Calculated properties

Compound & Symmetry & Method & Effective mass of electrons [mₑ] \\
\hline
PbZrO$_{3}$ (lead zirconium oxide) & I4/mcm, #140 & DFT (LDA) & 0.31 \\